First-principles data

When hexagonal KCdCO₃H [P6̄m2, #187] is calculated with HSE06@PBE, the calculated bandgap is 2.80 eV.

When ζ-Mn2N [Pbcn] is calculated with DFT-HSE06 (remark: doubtful: it relaxed to a cell whose proportions differ from the given one's by over 8%), the calculated bandgap is 0.00 eV.